Relaxed structures from a DFT study of an ordered monolayer of the phosphonic acid C12H24F3O3P (R-PO(OH)2 → RPO3H* + H*, R = 12,12,12-trifluorododecyl, H* on a surface anion) on bare GaN(10-10)

They can include metastable forms, forms that only their symmetry keeps from distorting, and reference structures, such as a clean host or a free molecule. Many lattices were held, and may come from another functional. Learned potentials proposed many of the starting structures, and made any amorphous part.

A slab (24 C, 6 F, 24 Ga, 48 H, 24 N, 6 O and 2 P atoms), relaxed in rev-vdW-DF2 with the first 24 atoms held:
134
Lattice="-8.053 1.5158 0 -0.3234 -6.0632 0 0 0 48" pbc="T T F"
N -2.652 -5.104 1
N -7.912 -2.072 1
N -5.12 -0.557 1
Ga -7.057 -3.647 1.248
Ga -4.265 -2.131 1.248
Ga -1.473 -0.616 1.248
Ga -1.551 -3.802 1.797
Ga -6.812 -0.77 1.797
Ga -4.02 0.746 1.797
N -5.271 -3.609 1.881
N -2.479 -2.093 1.881
N -7.74 0.939 1.881
N -1.259 -4.341 3.729
N -6.519 -1.309 3.729
N -3.727 0.207 3.729
Ga -0.334 -6.043 3.779
Ga -5.595 -3.012 3.779
Ga -2.803 -1.496 3.779
Ga -2.953 -4.549 4.622
N -6.677 -4.348 4.649
N -3.885 -2.832 4.649
Ga -8.214 -1.517 4.622
N -1.093 -1.316 4.649
Ga -5.422 -0.001 4.622
N -2.659 -5.098 6.487
Ga -6.986 -3.784 6.508
Ga -4.19 -2.262 6.513
N -7.916 -2.068 6.488
Ga -1.404 -0.749 6.509
N -5.119 -0.546 6.505
Ga -4.342 -5.299 7.441
Ga -1.564 -3.785 7.414
N -5.282 -3.586 7.43
Ga -6.824 -0.758 7.424
N -7.756 0.958 7.431
N -2.494 -2.06 7.456
N -1.273 -4.355 9.246
Ga -5.604 -3.022 9.27
Ga -2.799 -1.485 9.311
N -6.525 -1.318 9.278
Ga -0.019 0.003 9.276
N -3.701 0.229 9.32
N -6.676 -4.38 10.128
Ga -2.95 -4.494 10.236
N -3.907 -2.819 10.161
Ga -8.215 -1.555 10.192
N -1.076 -1.356 10.188
Ga -5.417 -0.011 10.208
H -6.753 -4.081 11.12
H -4.116 -2.553 11.14
H -1.121 -1.027 11.178
O -8.029 -2.305 11.887
O -5.097 -0.713 11.901
O -2.447 -4.496 12.035
P -1.03 -4.685 12.676
O -5.339 -4.347 12.659
O -0.357 -0.102 12.677
P -5.195 0.3 13.127
H -7.334 0.609 13.423
O -6.586 0.05 13.849
H -3.013 -0.279 13.886
H -0.921 -2.883 14.189
H -4.109 -2.471 14.206
C -1.079 -3.965 14.332
C -4.016 -0.297 14.346
H -2.1 -4.103 14.725
H -7.18 -3.356 14.74
C -4.354 -1.675 14.932
H -5.443 -1.744 15.096
H -4.024 0.466 15.145
C -8.084 -3.051 15.297
H -0.68 -0.436 15.389
H -7.757 -2.261 15.997
C -0.593 -5.749 16.091
H -2.55 -1.817 16.139
H -3.566 -4.063 16.28
C -3.646 -1.903 16.267
H -6.507 0.702 16.398
H -1.453 -5.392 16.693
H -5.083 -3.396 16.882
C -3.986 -3.248 16.9
H -3.933 -1.091 16.965
C -7.312 1.145 17.014
H -0.49 -2.134 17.219
H -7.158 -4.165 17.67
C -7.963 0.06 17.875
H -6.271 -1.287 18.032
H -3.081 -5.522 18.314
C -3.478 -3.397 18.332
H -2.402 -3.145 18.373
H -0.655 -0.987 18.55
H -4.744 -5.107 18.734
C -6.988 -0.779 18.707
C -3.691 -4.801 18.894
H -0.304 -3.956 18.935
H -3.985 -2.654 18.979
H -6.382 -0.114 19.353
C -7.707 -1.813 19.577
H -6.182 -3.349 19.712
H -0.341 -2.797 20.267
C -3.348 -4.926 20.376
C -6.788 -2.725 20.395
H -2.371 -0.926 20.358
H -2.328 -4.535 20.553
H -4.102 -0.726 20.641
H -8.299 -4.229 20.771
C -3.111 -0.298 20.895
H -4.023 -4.277 20.965
H -6.074 -2.111 20.974
C -7.579 -3.619 21.353
H -5.859 0.795 21.578
H -8.189 -2.976 22.017
C -6.724 -4.549 22.219
H -2.034 -2.397 22.416
C -2.883 -0.4 22.4
H -3.788 -2.354 22.629
H -1.937 0.107 22.661
H -8.078 0.207 22.693
H -5.965 -3.964 22.767
C -2.853 -1.84 22.91
H -3.67 0.162 22.932
C -7.28 0.759 23.219
F -6.01 -1.267 23.301
H -8.088 -4.597 23.913
C -6.554 -0.253 24.064
F -1.645 -4.065 24.372
C -2.675 -1.898 24.429
H -1.744 -1.401 24.742
F -3.805 -3.974 24.76
F -5.524 0.289 24.777
H -3.507 -1.384 24.938
C -2.629 -3.301 24.968
F -7.384 -0.859 24.965
F -2.386 -3.336 26.309

A slab (24 C, 6 F, 24 Ga, 48 H, 24 N, 6 O and 2 P atoms), relaxed in rev-vdW-DF2 with the first 24 atoms held:
134
Lattice="8.3763 4.5474 0 -2.4687 4.5474 0 0 0 48" pbc="T T F"
N 0.464 2.475 1
N 3.256 3.991 1
N 6.048 5.507 1
Ga 1.319 0.9 1.248
Ga 4.111 2.416 1.248
Ga 6.903 3.932 1.248
Ga -1.228 2.262 1.797
Ga 1.564 3.777 1.797
Ga 4.356 5.293 1.797
N -2.155 3.97 1.881
N 0.637 5.486 1.881
N 3.429 7.002 1.881
N -0.935 1.723 3.729
N 1.857 3.239 3.729
N 4.649 4.754 3.729
Ga -0.011 0.02 3.779
Ga 2.781 1.536 3.779
Ga 5.573 3.052 3.779
Ga 0.163 3.03 4.622
Ga 2.955 4.546 4.622
N -0.769 4.747 4.649
Ga 5.747 6.062 4.622
N 2.023 6.263 4.649
N 4.815 7.778 4.649
Ga 1.385 0.761 6.507
Ga 4.19 2.284 6.506
N 0.452 2.474 6.486
Ga 6.976 3.797 6.515
N 3.263 4 6.49
N 6.045 5.516 6.506
Ga -1.233 2.281 7.441
Ga 1.556 3.786 7.398
Ga 4.349 5.307 7.439
N 0.628 5.504 7.407
N 3.416 7.028 7.454
N 6.201 8.544 7.454
Ga 2.786 1.517 9.247
N 1.862 3.219 9.227
Ga -0.012 0.025 9.307
N -0.928 1.732 9.31
Ga 5.57 3.043 9.305
N 4.65 4.751 9.311
N -0.764 4.727 10.132
N 2.03 6.232 10.145
Ga 0.191 3.05 10.212
Ga 2.931 4.524 10.191
Ga 5.75 6.069 10.219
N 4.819 7.767 10.193
H -0.738 5.074 11.125
H 1.786 6.436 11.135
H 4.628 8.038 11.174
O 2.996 3.913 11.932
O 6.217 5.51 11.936
O 0.616 2.894 12.022
O 0.19 5.971 12.369
P 2.088 2.804 12.597
O 4.205 6.679 13.056
P 5.461 5.877 13.271
H 5.726 3.689 13.622
H -1.396 3.097 13.694
O 5.232 4.473 14
H 2.378 5.329 14.073
C 6.615 6.801 14.31
C 2.086 3.2 14.351
H 7.493 6.165 14.523
H 3.096 2.878 14.66
H 0.794 4.905 14.725
H 1.375 2.511 14.843
C 1.866 4.655 14.779
H 4.956 7.731 15.345
H -1.372 4.652 15.538
C 5.951 7.32 15.594
H 2.581 7.037 16.004
H 3.501 4.665 16.18
C 2.416 4.885 16.19
C -1.612 3.869 16.284
H 5.77 6.48 16.292
H -0.637 3.47 16.627
C 2.193 6.296 16.73
H 3.576 1.945 16.817
H 1.966 4.154 16.892
H 7.491 4.847 17.102
H 1.066 1.89 17.289
C -2.359 4.507 17.455
H 5.304 4.144 18.014
H 3.951 6.417 17.988
C 0.85 1.142 18.078
C 2.854 6.526 18.09
H 5.816 8.29 18.231
H -0.631 5.357 18.452
C 4.999 3.337 18.709
H -0.925 2.118 18.839
H 3.9 3.436 18.816
H 2.54 5.726 18.789
H 0.961 3.772 18.965
C 0.075 1.817 19.21
C 0.791 3.04 19.779
H -0.11 1.086 20.02
H 4.292 8.069 19.958
H 1.801 2.745 20.127
C 5.659 3.557 20.07
H 5.511 5.721 20.077
H -0.976 3.998 20.587
H 0.879 5.691 20.59
C 5.259 4.87 20.741
H 2.934 7.261 20.74
C 0.044 3.725 20.923
H 4.156 4.899 20.853
C 0.768 4.973 21.427
H 1.798 4.701 21.726
H -0.091 3.015 21.762
H 7.012 5.1 21.996
C 5.911 5.069 22.108
H 5.693 7.223 22.229
H 1.515 1.399 22.313
H 3.323 3.118 22.264
C 0.072 5.657 22.602
H 5.702 4.191 22.746
C 5.431 6.33 22.825
H 4.329 6.306 22.895
C 3.314 2.349 23.055
H 1.896 6.643 23.282
H -0.024 4.951 23.441
F 1.396 3.184 24.221
C 6.019 6.45 24.233
H 7.12 6.48 24.208
C 2.755 2.987 24.302
F 5.945 8.838 24.307
F 3.309 4.226 24.526
H 5.73 5.585 24.851
C 5.564 7.683 24.96
F 4.194 7.748 25.078
F 2.978 2.24 25.415
F 6.072 7.763 26.22

A slab (24 C, 6 F, 24 Ga, 48 H, 24 N, 6 O and 2 P atoms), relaxed in rev-vdW-DF2 with the first 24 atoms held:
134
Lattice="8.3763 4.5474 0 -2.4687 4.5474 0 0 0 48" pbc="T T F"
N 0.464 2.475 1
N 3.256 3.991 1
N 6.048 5.507 1
Ga 1.319 0.9 1.248
Ga 4.111 2.416 1.248
Ga 6.903 3.932 1.248
Ga -1.228 2.262 1.797
Ga 1.564 3.777 1.797
Ga 4.356 5.293 1.797
N -2.155 3.97 1.881
N 0.637 5.486 1.881
N 3.429 7.002 1.881
N -0.935 1.723 3.729
N 1.857 3.239 3.729
N 4.649 4.754 3.729
Ga -0.011 0.02 3.779
Ga 2.781 1.536 3.779
Ga 5.573 3.052 3.779
Ga 0.163 3.03 4.622
Ga 2.955 4.546 4.622
N -0.769 4.747 4.649
Ga 5.747 6.062 4.622
N 2.023 6.263 4.649
N 4.815 7.778 4.649
Ga 1.39 0.765 6.515
Ga 4.178 2.277 6.507
N 0.458 2.482 6.507
Ga 6.983 3.8 6.507
N 3.244 3.99 6.491
N 6.055 5.516 6.487
Ga 1.556 3.792 7.44
Ga 4.354 5.305 7.4
Ga 7.135 6.823 7.441
N 3.419 7.019 7.406
N -2.168 4 7.456
N 0.619 5.511 7.453
Ga 5.584 3.036 9.246
N 4.664 4.741 9.231
Ga 2.784 1.534 9.303
N 1.858 3.238 9.314
Ga 8.361 4.568 9.308
N 7.431 6.268 9.309
N 2.034 6.244 10.132
N 4.827 7.758 10.139
Ga 0.156 3.03 10.222
Ga 2.982 4.564 10.189
N -0.763 4.733 10.197
Ga 5.721 6.046 10.217
H 2.028 6.561 11.127
H 4.524 7.935 11.125
H -0.898 5.043 11.175
O 0.381 2.305 11.924
O 3.426 4.309 11.964
O 5.679 5.575 12.023
O 5.614 3.048 12.323
P 4.869 4.335 12.59
O 0.484 4.581 13.128
P 0.566 3.087 13.281
H 2.273 1.673 13.588
O 1.959 2.581 13.873
H 6.712 7.391 14.118
H 7.646 5.889 14.226
C -0.684 2.429 14.417
C 4.689 4.565 14.365
H 4.548 6.724 14.41
H 4.116 3.682 14.703
H 5.717 4.44 14.749
H 3.009 5.908 14.661
C 4.083 5.859 14.913
H 0.096 4.805 15.558
C -0.359 2.71 15.892
H 0.653 2.326 16.102
C -0.428 4.182 16.304
H -1.484 4.52 16.303
C 4.316 5.951 16.427
H 4.615 8.086 16.365
H -1.051 2.123 16.524
H 5.357 5.638 16.636
H 5.514 3.069 17.035
H 3.674 5.216 16.955
C 4.118 7.346 17.025
H 3.004 1.988 17.329
H 1.265 4.107 17.629
C 0.206 4.426 17.673
C 0.143 5.881 18.134
H 7.546 5.056 18.246
H 1.556 1.631 18.282
H -0.275 3.778 18.434
H 5.769 7.157 18.4
C 4.711 7.483 18.429
C 7.119 4.356 18.992
H 3.701 3.71 19.121
H 6.063 4.662 19.128
H 4.199 6.786 19.122
H 1.988 5.854 19.26
C 0.929 6.134 19.419
C 3.323 3.031 19.912
H -0.15 2.093 20.103
H 2.263 3.311 20.071
H -1.913 4.208 20.16
H 0.554 5.46 20.216
C 7.878 4.517 20.309
C -0.532 1.391 20.87
H 5.169 2.999 21.042
H 4.429 5.389 20.986
H 6.794 6.235 21.056
H 4.993 8.365 21.061
C 4.105 3.26 21.206
C 4.007 4.69 21.735
H 2.942 4.968 21.846
H 1.334 1.271 21.963
H 3.736 2.559 21.977
H 0.622 3.686 21.962
C 0.281 1.554 22.155
C 0.229 2.976 22.714
H -0.09 0.851 22.924
H -0.821 3.261 22.901
H 5.082 7.026 22.856
H 5.789 4.619 22.976
C 4.722 4.887 23.073
C 4.603 6.329 23.566
H 3.545 6.622 23.659
H 2.101 2.926 23.839
H 4.294 4.207 23.831
F 1.294 5.48 23.801
C 1.028 3.107 24.012
C 0.901 4.457 24.657
H 0.69 2.369 24.756
F 6.58 6.259 24.912
C 5.239 6.568 24.911
F -0.384 4.75 25.021
F 5.14 7.882 25.281
F 1.675 4.577 25.769
F 4.667 5.825 25.899

A slab (24 C, 6 F, 24 Ga, 48 H, 24 N, 6 O and 2 P atoms), relaxed in rev-vdW-DF2 with the first 24 atoms held:
134
Lattice="-8.053 1.5158 0 -0.3234 -6.0632 0 0 0 48" pbc="T T F"
N -2.652 -5.104 1
N -7.912 -2.072 1
N -5.12 -0.557 1
Ga -7.057 -3.647 1.248
Ga -4.265 -2.131 1.248
Ga -1.473 -0.616 1.248
Ga -1.551 -3.802 1.797
Ga -6.812 -0.77 1.797
Ga -4.02 0.746 1.797
N -5.271 -3.609 1.881
N -2.479 -2.093 1.881
N -7.74 0.939 1.881
N -1.259 -4.341 3.729
N -6.519 -1.309 3.729
N -3.727 0.207 3.729
Ga -0.334 -6.043 3.779
Ga -5.595 -3.012 3.779
Ga -2.803 -1.496 3.779
Ga -2.953 -4.549 4.622
N -6.677 -4.348 4.649
N -3.885 -2.832 4.649
Ga -8.214 -1.517 4.622
N -1.093 -1.316 4.649
Ga -5.422 -0.001 4.622
N -2.656 -5.098 6.491
Ga -6.984 -3.78 6.51
Ga -4.195 -2.265 6.508
N -7.924 -2.068 6.489
Ga -1.401 -0.747 6.508
N -5.116 -0.544 6.5
Ga -1.574 -3.788 7.436
N -5.279 -3.594 7.44
N -2.496 -2.063 7.43
Ga -6.825 -0.754 7.403
N -7.754 0.969 7.443
Ga -4.329 -5.306 7.456
N -6.521 -1.332 9.242
Ga -0.366 -6.008 9.279
N -1.309 -4.328 9.286
Ga -5.572 -3.029 9.28
Ga -2.803 -1.514 9.279
N -3.707 0.203 9.328
Ga -0.162 -3.028 10.141
N -1.078 -1.328 10.136
N -6.683 -4.367 10.165
N -3.863 -2.858 10.178
Ga -5.445 -0.021 10.171
Ga -2.996 -4.586 10.453
H -6.794 -4.064 11.144
H -4.072 -2.485 11.118
H -1.281 -1.042 11.11
O -1.688 -4.981 11.894
O -5.329 -0.839 11.863
O -7.876 -1.808 11.99
O -4.248 -4.872 12.131
O -2.902 -1.156 12.485
P -4.118 -0.244 12.673
P -0.912 -4.045 12.831
H -2.309 -2.228 13.124
O -1.79 -3.029 13.621
H -7.535 -4.25 13.662
C -8.204 -3.507 14.133
H -5.367 -2.322 14.208
H -1.454 -0.355 14.38
C -4.628 -0.29 14.406
H -5.604 0.22 14.484
H -7.574 -2.82 14.726
H -3.723 -2.215 14.824
C -4.718 -1.746 14.894
C -1.214 -5.705 15.005
H -3.902 0.287 15.005
H -1.935 -4.942 15.353
H -7.575 0.443 15.886
H -5.764 -3.979 16.163
C -0.311 -0.369 16.216
C -5.22 -1.888 16.33
H -1.81 -1.916 16.32
H -6.26 -1.512 16.41
H -4.117 -3.701 16.737
C -5.159 -3.334 16.827
H -8.193 -4.187 16.889
H -4.613 -1.248 16.998
C -1.377 -1.146 16.989
H -2.21 -0.464 17.257
H -7.991 -0.888 18.002
H -5.857 0.473 18.113
H -2.174 -3.513 18.225
C -5.632 -3.503 18.27
C -0.841 -1.812 18.254
H -6.674 -3.132 18.359
H -4.208 0.744 18.693
C -5.572 -4.945 18.774
H -5.025 -2.858 18.933
C -1.854 -2.727 18.939
H -0.504 -1.033 18.968
H -2.767 -2.15 19.189
H -0.373 -3.929 19.955
H -2.584 -5.135 20.145
H -6.285 -1.123 20.1
C -1.307 -3.387 20.203
C -5.733 0.969 20.215
H -7.098 -4.721 20.283
H -4.643 -0.841 20.7
C -5.684 -0.462 20.752
H -5.458 -4.437 20.874
C -2.285 -4.352 20.871
H -1.018 -2.602 20.931
H -3.212 -3.808 21.14
H -0.79 -5.575 21.847
C -1.701 -5.008 22.12
H -6.72 -2.658 22.176
H -2.656 -0.693 22.152
C -6.192 -0.552 22.19
H -7.235 -0.179 22.222
H -1.375 -4.22 22.822
H -5.098 -2.316 22.808
C -6.141 -1.954 22.798
H -5.61 0.138 22.826
C -2.358 0.125 22.834
H -3.6 -5.382 23.095
F -2.887 -2.546 23.935
H -0.783 -0.959 23.878
C -1.739 -0.463 24.104
F -7.141 -4.299 24.244
C -6.696 -1.951 24.226
H -7.774 -1.716 24.229
H -1.851 -5.738 24.844
C -2.605 -1.487 24.777
H -6.194 -1.19 24.843
C -6.545 -3.267 24.942
F -5.244 -3.643 25.117
F -3.809 -0.974 25.177
F -2.012 -2.025 25.881
F -7.129 -3.25 26.176

A slab (12 C, 3 F, 16 Ga, 24 H, 16 N, 3 O and 1 P atoms), relaxed in rev-vdW-DF2 with the first 16 atoms held:
75
Lattice="5.5842 3.0316 0 -2.4687 4.5474 0 0 0 48" pbc="T T F"
N 0.464 2.475 1
N 3.256 3.991 1
Ga 1.319 0.9 1.248
Ga 4.111 2.416 1.248
Ga -1.228 2.262 1.797
Ga 1.564 3.777 1.797
N -2.155 3.97 1.881
N 0.637 5.486 1.881
N -0.935 1.723 3.729
N 1.857 3.239 3.729
Ga -0.011 0.02 3.779
Ga 2.781 1.536 3.779
Ga 0.163 3.03 4.622
Ga 2.955 4.546 4.622
N -0.769 4.747 4.649
N 2.023 6.263 4.649
Ga 1.384 0.761 6.51
Ga 4.193 2.286 6.511
N 0.45 2.474 6.492
N 3.265 4.003 6.493
Ga 1.558 3.789 7.395
N 0.626 5.505 7.413
Ga -1.235 2.278 7.451
N -2.17 4 7.47
Ga 2.787 1.524 9.249
N 1.863 3.226 9.223
Ga -0.011 0.022 9.332
N -0.935 1.727 9.332
Ga 0.193 3.046 10.205
Ga 2.926 4.531 10.195
N -0.75 4.737 10.167
N 2.021 6.242 10.164
H -0.765 5.064 11.157
H 1.754 6.427 11.155
O 0.661 2.717 11.964
O 2.948 3.968 11.953
P 2.093 2.822 12.635
O 0.346 6.047 12.556
H 1.002 4.233 14.15
C 1.758 3.44 14.293
H 3.423 4.81 14.441
H 4.521 2.568 14.486
H 1.288 2.613 14.852
C 2.975 3.996 15.04
C 4.055 2.975 15.403
H -0.026 1.44 15.786
H -1.289 3.786 15.824
H 3.592 2.11 15.917
H 2.606 4.467 15.969
C 5.122 3.598 16.304
C -1.811 4.166 16.724
H 2.103 1.166 17.173
H 0.877 3.534 17.206
H 4.636 4.009 17.21
H 3.338 6.309 17.221
C -0.799 4.821 17.664
C 0.328 3.887 18.1
H 3.054 3.393 18.52
H 1.146 0.658 18.561
H -0.102 2.98 18.567
H 1.685 5.483 18.645
C 1.306 4.537 19.079
C 2.481 3.63 19.438
H 2.095 2.668 19.814
H 5.14 3.015 19.935
H 0.761 4.815 20.002
H 3.843 5.187 20.108
C 3.419 4.237 20.482
C 4.554 3.275 20.834
H 4.155 2.335 21.248
H 2.849 4.481 21.396
F 0.491 1.987 21.451
C -0.06 0.789 21.848
F -1.477 4.479 22.05
F 4.947 4.042 23.062

A slab (12 C, 3 F, 16 Ga, 24 H, 16 N, 3 O and 1 P atoms), relaxed in rev-vdW-DF2 with the first 16 atoms held:
75
Lattice="5.5842 3.0316 0 -2.4687 4.5474 0 0 0 48" pbc="T T F"
N 0.464 2.475 1
N 3.256 3.991 1
Ga 1.319 0.9 1.248
Ga 4.111 2.416 1.248
Ga -1.228 2.262 1.797
Ga 1.564 3.777 1.797
N -2.155 3.97 1.881
N 0.637 5.486 1.881
N -0.935 1.723 3.729
N 1.857 3.239 3.729
Ga -0.011 0.02 3.779
Ga 2.781 1.536 3.779
Ga 0.163 3.03 4.622
Ga 2.955 4.546 4.622
N -0.769 4.747 4.649
N 2.023 6.263 4.649
Ga 1.384 0.76 6.51
Ga 4.192 2.285 6.51
N 0.449 2.474 6.493
N 3.265 4.002 6.492
Ga 1.559 3.789 7.397
N 0.627 5.505 7.412
N -2.171 3.998 7.467
Ga 4.347 5.309 7.451
Ga 2.789 1.523 9.249
N 1.866 3.226 9.226
Ga 5.572 3.051 9.328
N 4.647 4.755 9.334
Ga 0.191 3.047 10.197
Ga 2.927 4.528 10.209
N -0.752 4.735 10.157
N 2.023 6.239 10.163
H -0.759 5.058 11.149
H 1.754 6.429 11.152
O 0.643 2.759 11.966
O 2.942 3.971 11.974
O 0.315 6.034 12.517
P 2.078 2.816 12.631
H 4.64 3.13 14.3
C 1.765 3.327 14.337
H 1.724 4.43 14.345
H 0.747 2.964 14.566
H 2.8 1.657 15.204
C 2.763 2.75 15.342
C 4.191 3.288 15.299
H 4.192 4.383 15.472
H -1.047 4.549 15.637
H 2.604 6.05 16.13
H 2.363 2.914 16.36
C 2.553 7.129 16.372
C -1.621 4.632 16.579
H 0.799 1.165 16.816
H 1.118 4.485 17.16
H 4.478 2.64 17.336
H -0.77 2.833 17.426
C -0.89 3.899 17.704
C 0.473 4.485 18.058
H 0.355 5.549 18.341
H 3.193 4.091 18.523
H -1.529 3.894 18.609
H 1.195 2.653 18.957
C 1.172 3.735 19.193
C 2.595 4.224 19.446
H 2.58 5.311 19.642
H -0.271 0.71 19.841
H 0.578 3.836 20.122
H 3.261 2.421 20.453
C 3.287 3.514 20.61
C 4.736 3.983 20.75
H -0.806 2.042 20.888
H 2.739 3.711 21.547
C -0.112 0.343 21.914
F 1.206 0.733 21.935
F 3.014 6.545 21.865
F 4.936 3.717 23.117

A slab (12 C, 3 F, 16 Ga, 24 H, 16 N, 3 O and 1 P atoms), relaxed in rev-vdW-DF2 with the first 16 atoms held:
75
Lattice="0.3234 6.0632 0 -5.2608 3.0316 0 0 0 48" pbc="T T F"
N -4.797 5.507 1
N -2.005 7.022 1
Ga -3.942 3.932 1.248
Ga -1.15 5.448 1.248
Ga -1.228 2.262 1.797
Ga -3.697 6.809 1.797
N -2.155 3.97 1.881
N -4.624 8.518 1.881
N -0.935 1.723 3.729
N -3.404 6.27 3.729
Ga -0.011 0.02 3.779
Ga -2.48 4.567 3.779
N -3.561 3.231 4.649
N -0.769 4.747 4.649
Ga -5.098 6.062 4.622
Ga -2.306 7.578 4.622
Ga -3.867 3.798 6.511
Ga -1.079 5.313 6.511
N -4.795 5.515 6.49
N -2.012 7.027 6.493
Ga -1.238 2.284 7.407
Ga -3.701 6.815 7.439
N -4.632 8.532 7.426
N -2.174 4.004 7.456
N -0.927 1.716 9.23
Ga -0.004 0.011 9.261
Ga -2.479 4.566 9.32
N -3.405 6.267 9.323
Ga -2.605 1.525 10.194
Ga 0.141 3.018 10.207
N -3.558 3.209 10.163
N -0.753 4.735 10.163
H -3.814 3.396 11.157
H -0.785 5.049 11.155
O -1.799 7.243 11.941
O 0.129 2.468 11.974
P -0.7 1.289 12.63
O -5.212 3.015 12.557
H -2.354 3.448 13.501
H -0.836 4.006 14.229
C -1.102 1.85 14.29
C -1.661 3.281 14.347
H -1.852 1.129 14.658
H -0.206 1.741 14.921
H -3.305 5.386 14.969
H -3.346 2.904 15.635
C -2.429 3.524 15.649
C -2.806 4.986 15.876
H -1.881 5.58 16.001
H -4.601 7.051 16.438
H -1.829 3.167 16.51
H -4.622 4.584 16.986
C -3.703 5.193 17.096
C -4.09 6.652 17.338
H -3.172 7.26 17.458
H -0.656 5.665 17.942
H -3.192 4.795 17.995
H -0.639 3.196 18.448
C -4.985 6.842 18.562
C -0.117 5.265 18.823
H -4.787 2.846 18.929
H -2.168 1.284 19.547
H -4.467 6.44 19.455
H -1.919 4.845 19.946
C -0.985 5.423 20.071
C -1.325 6.876 20.401
H -0.716 1.383 20.561
H -0.465 4.971 20.936
F -3.427 3.057 21.079
H -3.174 6.468 21.491
C -2.205 6.971 21.651
C -2.826 2.319 22.077
F -1.697 3.01 22.435
H -1.719 6.476 22.508
F -3.674 2.368 23.149

A slab (24 C, 6 F, 40 Ga, 48 H, 40 N, 6 O and 2 P atoms), relaxed in rev-vdW-DF2 with the first 40 atoms held:
166
Lattice="-13.6372 -1.5158 0 -0.3234 -6.0632 0 0 0 48" pbc="T T F"
N -5.444 -6.62 1
N -13.497 -5.104 1
N -2.652 -5.104 1
N -10.705 -3.588 1
N -7.912 -2.072 1
Ga -12.642 -6.679 1.248
Ga -9.85 -5.163 1.248
Ga -7.057 -3.647 1.248
Ga -4.265 -2.131 1.248
Ga -1.473 -0.616 1.248
Ga -4.343 -5.317 1.797
Ga -12.396 -3.802 1.797
Ga -1.551 -3.802 1.797
Ga -9.604 -2.286 1.797
Ga -6.812 -0.77 1.797
N -10.855 -6.64 1.881
N -8.063 -5.125 1.881
N -5.271 -3.609 1.881
N -13.324 -2.093 1.881
N -2.479 -2.093 1.881
N -4.051 -5.856 3.729
N -12.104 -4.341 3.729
N -1.259 -4.341 3.729
N -9.312 -2.825 3.729
N -6.519 -1.309 3.729
Ga -11.179 -6.043 3.779
Ga -0.334 -6.043 3.779
Ga -8.387 -4.527 3.779
Ga -5.595 -3.012 3.779
Ga -2.803 -1.496 3.779
N -12.261 -7.38 4.649
Ga -5.745 -6.065 4.622
N -9.469 -5.864 4.649
Ga -2.953 -4.549 4.622
N -6.677 -4.348 4.649
Ga -11.006 -3.033 4.622
Ga -0.161 -3.033 4.622
N -3.885 -2.832 4.649
Ga -8.214 -1.517 4.622
N -1.093 -1.316 4.649
Ga -12.565 -6.827 6.527
N -5.434 -6.61 6.49
Ga -9.78 -5.293 6.511
N -13.498 -5.109 6.485
N -2.668 -5.099 6.494
Ga -6.974 -3.784 6.513
N -10.713 -3.579 6.504
Ga -4.192 -2.27 6.514
N -7.91 -2.072 6.484
Ga -1.404 -0.746 6.514
Ga -7.133 -6.816 7.396
N -10.855 -6.604 7.447
N -8.073 -5.1 7.431
Ga -12.428 -3.793 7.414
Ga -1.563 -3.787 7.41
Ga -9.605 -2.254 7.4
N -13.351 -2.078 7.44
N -2.5 -2.064 7.447
Ga -4.347 -5.31 7.456
N -5.279 -3.591 7.458
N -1.261 -4.334 9.229
N -6.51 -1.306 9.219
Ga -13.947 -7.541 9.331
Ga -11.201 -6.082 9.348
N -4.051 -5.865 9.345
Ga -8.372 -4.562 9.28
N -12.115 -4.373 9.306
Ga -5.59 -3.008 9.304
N -9.289 -2.854 9.286
Ga -2.794 -1.51 9.302
Ga -11.083 -2.911 9.939
Ga -5.763 -6.087 10.234
N -9.456 -5.885 10.175
Ga -2.916 -4.553 10.232
N -6.665 -4.364 10.18
Ga -0.184 -3.053 10.221
N -3.876 -2.855 10.205
Ga -8.193 -1.522 10.163
N -11.938 -1.329 10.172
N -1.085 -1.329 10.176
H -9.476 -5.639 11.184
H -6.886 -4.091 11.155
H -4.004 -2.542 11.186
H -1.264 -1.039 11.154
O -2.272 -5.046 11.904
O -7.676 -2.027 11.868
O -5.438 -0.767 11.947
O -13.733 -5.173 11.958
O -7.919 -5.676 12.741
P -6.854 -0.918 12.681
P -1.427 -3.991 12.769
O -2.224 -2.766 13.093
H -0.068 -0.727 13.06
H -5.938 -3.598 13.234
H -12.625 -7.235 13.263
C -13.194 -1.574 13.776
H -12.158 -4.159 13.907
H -4.575 -2.65 13.872
C -5.606 -2.98 14.089
C -0.821 -4.969 14.158
C -6.521 -1.756 14.232
H -10.828 -3.067 14.344
H -4.585 -5.511 14.393
H -7.515 -2.047 14.615
H -1.711 -5.36 14.678
C -11.776 -3.507 14.716
H -0.32 -4.263 14.846
H -6.1 -1.022 14.938
H -10.836 -6.161 14.996
C -12.789 -2.394 15.001
C -4.514 -4.91 15.322
H -3.545 -4.381 15.261
C -5.622 -3.859 15.341
H -6.613 -4.346 15.431
H -13.7 -2.844 15.44
H -9.52 -5.093 15.493
H -3.068 -1.345 15.561
C -10.506 -5.485 15.811
H -12.375 -1.72 15.776
C -11.502 -4.337 15.97
H -5.504 -3.224 16.241
H -9.284 -2.045 16.24
H -12.464 -4.748 16.34
C -4.517 -5.832 16.54
C -3.061 -0.794 16.523
H -5.489 -6.358 16.612
H -2.091 -0.259 16.555
H -1.93 -3.314 16.7
H -11.147 -3.664 16.774
H -8.027 -0.947 16.841
C -10.366 -6.277 17.113
C -9.029 -1.356 17.069
H -11.357 -6.682 17.398
H -4.453 -5.224 17.461
H -8.054 -3.934 17.584
H -4.054 -2.361 17.646
C -1.925 -2.763 17.661
H -0.979 -2.19 17.677
C -3.106 -1.791 17.68
H -0.626 -5.187 17.833
H -10.086 -5.581 17.928
H -6.904 -2.752 18.24
C -7.892 -3.216 18.408
C -8.975 -2.138 18.382
H -9.961 -2.6 18.573
H -3.125 -1.243 18.643
C -0.712 -4.685 18.814
H -2.856 -4.366 18.778
C -1.931 -3.761 18.818
F -6.9 -5.959 18.866
H -13.43 -5.603 18.949
F -12.592 -2.7 18.853
H -8.803 -1.433 19.217
F -5.546 -4.468 19.748
C -7.885 -3.961 19.745
H -1.344 -0.349 19.74
C -6.806 -5.004 19.849
H -1.966 -3.213 19.779
C -0.809 -5.743 19.916
H -8.847 -4.473 19.917
C -12.901 -2.063 20.033
F -11.785 -1.354 20.393
H -7.731 -3.258 20.581
H -0.957 -5.27 20.901
F -6.848 -5.675 21.043
F -13.058 -3.052 20.971
